cubic Ca₂GeO₄ (calcium orthogermanate) (Fd3̄m); r²SCAN+rVV10; magnetization M: 0.00 Bohr magnetons per atom
dehydrated dioptase (copper metasilicate); r²SCAN+U; magnetization M: 0.00 Bohr magnetons per atom
orthorhombic cerium niobium nitride (CeNb₂N₄) (Cmcm); r2SCAN (remark: the magnetic order is undecided); magnetization M: 0.07 Bohr magnetons per atom
In31AsO48 (R3); r²SCANh; magnetization M: 0.00 Bohr magnetons per atom
monoclinic PdSeO₄ (palladium selenate) (C2/c); r²SCAN+rVV10; magnetization M: 0.00 Bohr magnetons per atom
GeSeS (P21/c); r²SCAN+rVV10; magnetization M: 0.00 Bohr magnetons per atom
CrTi3S8 (R-3m); r²SCAN+rVV10 (remark: the magnetic order is undecided); magnetization M: 0.00 Bohr magnetons per atom
SrCdSb (C2/m); r²SCAN+rVV10; magnetization M: 0.00 Bohr magnetons per atom
tetragonal Li₂O (lithium oxide) (P4₂/mnm); r2SCAN; magnetization M: 0.00 Bohr magnetons per atom
NbCoB2 (Pnma); PBEsol; magnetization M: 0.00 Bohr magnetons per atom
tetragonal Ba-Bi compound Ba₂Bi (I4/mmm); r2SCAN; magnetization M: 0.00 Bohr magnetons per atom
trigonal Li-Y-Cu compound Li₃YCu₈ (P3m1); r2SCAN; magnetization M: 0.00 Bohr magnetons per atom
orthorhombic Mg-Zr-Ir compound Mg₂ZrIr₃ (Cmmm); PBEsol; magnetization M: 0.00 Bohr magnetons per atom
Lu2CdS4 (Fd-3m); r²SCAN+rVV10; magnetization M: 0.00 Bohr magnetons per atom
K9Y3Si12O32F2 (P-1); r2SCAN; magnetization M: 0.00 Bohr magnetons per atom
inverse spinel Mn2FeO4 (Imma); r2SCAN; magnetization M: 0.57 Bohr magnetons per atom [observed: Mn2FeO4 (spinel): saturation moment per atom 0.221 μB]